Calculated properties

We ran transition-state theory on ωB97M-V//r²SCAN+rVV10 on trimethylindium adsorbed on a full inhibitor layer of aniline (bound by aniline + OH* → C6H6N* + H2O; 4.2 per nm²), less one molecule per cell, on amorphous HfO2 with 6.7 OH/nm² (1.19 nm² cell) (remark: not checked against measurements; one patch of a glass that a learned potential made; with estimated vibrations) and found that its Arrhenius activation energy of molecular desorption at 250 °C is 0.76 eV, its base-10 logarithm of the rate constant for desorption of the intact molecule in s⁻¹ at 150 °C is 7.2, its base-10 logarithm of the rate constant for desorption of the intact molecule in s⁻¹ at 250 °C is 9.0 and its base-10 logarithm of the rate constant for desorption of the intact molecule in s⁻¹ at 350 °C is 10.1.
When MoCl5 adsorbed on a full inhibitor layer of aniline (bound by aniline → C6H6N* + ½ H2; 4.0 per nm²) on Ru(0001) + (2×2)-O_hcp at θ = 1/4 (1.76 nm² cell) is calculated with transition-state theory on optB88-vdW//r²SCAN+rVV10 (remark: not checked against measurements; each molecule is taken to wait as the bound ion; the adsorbed precursor is ionized, so this holds only at about one per cell; with estimated vibrations), the Arrhenius activation energy of molecular desorption at 400 °C is 1.42 eV, the base-10 logarithm of the rate constant for desorption of the intact molecule in s⁻¹ at 250 °C is 3.2, the base-10 logarithm of the rate constant for desorption of the intact molecule in s⁻¹ at 400 °C is 6.2 and the base-10 logarithm of the rate constant for desorption of the intact molecule in s⁻¹ at 550 °C is 8.1.
When tetrakis(dimethylamido)hafnium adsorbed on a full inhibitor layer of aniline (bound by aniline → C6H6N* + ½ H2; 2.7 per nm²), less one molecule per cell, on bare tungsten(110) (1.48 nm² cell) is calculated with transition-state theory on rev-vdW-DF2//r²SCAN+rVV10 (remark: not checked against measurements; with estimated vibrations), the Arrhenius activation energy of molecular desorption at 250 °C is 0.76 eV, the base-10 logarithm of the rate constant for desorption of the intact molecule in s⁻¹ at 150 °C is 10.0, the base-10 logarithm of the rate constant for desorption of the intact molecule in s⁻¹ at 250 °C is 11.7 and the base-10 logarithm of the rate constant for desorption of the intact molecule in s⁻¹ at 350 °C is 12.9.
When GaCl3 adsorbed on a full inhibitor layer of (dimethylamino)trimethylsilane (bound by SiMe3(NMe2) + H* → SiC3H9* + C2H7N; 2.8 per nm²) on amorphous SiO2 with 4.1 OH/nm² (1.45 nm² cell) is calculated with transition-state theory on r²SCAN+rVV10 (remark: not checked against measurements; one patch of a glass that a learned potential made; the slab has a lower form; with estimated vibrations), the Arrhenius activation energy of molecular desorption at 250 °C is 0.70 eV, the log₁₀ of the Arrhenius prefactor for desorption of the intact molecule, in s⁻¹, at 250 °C is 18.1, the base-10 logarithm of the rate constant for desorption of the intact molecule in s⁻¹ at 150 °C is 9.7, the base-10 logarithm of the rate constant for desorption of the intact molecule in s⁻¹ at 250 °C is 11.3 and the base-10 logarithm of the rate constant for desorption of the intact molecule in s⁻¹ at 350 °C is 12.4.